RhLiO₂ [Fd3̄m], (100)-oriented surface; r2SCAN+rVV10; ionization potential (semilocal DFT) 4.42 eV; electron affinity (semilocal DFT) 2.57 eV
Mo₂ZrO₈ [C2/m]; vdW-DF-cx; enthalpy of formation -2.40 eV/atom